Relaxed structures from a DFT study of the reaction SiH2Cl2* → SiH2Cl* + Cl* on Si-terminated tetragonal WSi2(112) precovered with 6.4 Br per nm²

They can include metastable forms and reference structures, such as a clean host or a free molecule. Learned potentials proposed many of the starting structures, and made any amorphous part.

A slab (Br8Si60W24), relaxed in rev-vdW-DF2 with the first 48 atoms held:
92
Lattice="12.8777 0 0 -3.2607 9.6582 0 0 0 30" pbc="T T F"
Si 3.079 3.092 6
Si 9.518 3.092 6
Si -0.154 6.311 6
Si 6.285 6.311 6
Si 3.051 9.531 6
Si 9.49 9.531 6
Si 5.51 2.3 6.67
Si 11.949 2.3 6.67
Si 2.276 5.519 6.67
Si 8.715 5.519 6.67
Si -0.957 8.739 6.67
Si 5.482 8.739 6.67
W 1.479 1.485 7.321
W 7.918 1.485 7.321
W 4.685 4.705 7.321
W 11.124 4.705 7.321
W 1.451 7.924 7.321
W 7.89 7.924 7.321
Si 3.887 0.671 7.973
Si 10.326 0.671 7.973
Si 0.654 3.89 7.973
Si 7.093 3.89 7.973
Si 3.86 7.109 7.973
Si 10.299 7.109 7.973
Si 3.085 3.098 8.643
Si 9.524 3.098 8.643
Si -0.148 6.317 8.643
Si 6.29 6.317 8.643
Si 3.057 9.537 8.643
Si 9.496 9.537 8.643
W 5.493 2.283 9.294
W 11.932 2.283 9.294
W 2.26 5.503 9.294
W 8.699 5.503 9.294
W -0.973 8.722 9.294
W 5.465 8.722 9.294
Si 1.462 1.468 9.946
Si 7.901 1.468 9.946
Si 4.668 4.688 9.946
Si 11.107 4.688 9.946
Si 1.435 7.907 9.946
Si 7.874 7.907 9.946
Si 3.893 0.676 10.616
Si 10.332 0.676 10.616
Si 0.66 3.896 10.616
Si 7.099 3.896 10.616
Si 3.866 7.115 10.616
Si 10.304 7.115 10.616
W 3.064 3.091 11.272
W 9.524 3.077 11.278
W -0.151 6.3 11.268
W 6.3 6.321 11.265
W 3.065 9.533 11.252
W 9.479 9.541 11.259
Si 5.53 2.29 11.868
Si 11.875 2.344 11.898
Si 2.262 5.504 11.878
Si 8.733 5.521 11.891
Si -0.991 8.737 11.907
Si 5.478 8.736 11.883
Si 1.613 1.419 12.617
Si 7.902 7.944 12.629
Si 7.896 1.443 12.76
Si 4.668 4.677 12.776
Si 11.121 4.69 12.827
Si 1.444 7.889 12.763
W 3.959 0.682 13.141
W 7.092 3.909 13.118
W 3.875 7.108 13.117
W 0.711 3.949 13.238
W 10.311 7.148 13.187
W 10.339 0.608 13.272
Si 3.126 3.034 13.874
Si 9.392 3.273 13.863
Si -0.161 6.277 13.855
Si 6.289 6.256 13.855
Si 3.053 9.47 13.86
Si -0.232 1.576 14.029
Si 5.611 2.323 14.484
Si 2.544 5.471 14.487
Si 8.711 5.611 14.539
Si -0.591 8.596 14.512
Si 5.516 8.565 14.501
Si 9.158 8.96 14.562
Br 9.78 1.836 15.667
Br 0.136 3.149 15.795
Br 5.617 2.289 16.743
Br 2.546 5.497 16.745
Br 5.219 8.463 16.747
Br 8.711 5.286 16.782
Br -0.365 8.537 16.757
Br 8.872 8.963 16.808
